Calculated properties

gas-phase dissociation GeMeI3⁺ (rearranged) → GeI3⁺ + CH3 by ωB97M-V//ωB97X-D3(BJ) (remark: not checked against measurements) → dissociation energy at 0 K 1.67 eV